First-principles data

Compound & Case & Functional & Remark & Thermodynamic transition level ε(0/-1) relative to the valence band maximum of amorphous Si3N4 [eV] \\
\hline
Si dangling bond (backed by two N and one O) with As in place of the Si near the interface of SiO2 on Si3N4 & 0.7 angstroms inside the Si3N4 (amorphous) from interface 2 & HSE & one site in one model; this method missed its lab check & 2.59 \\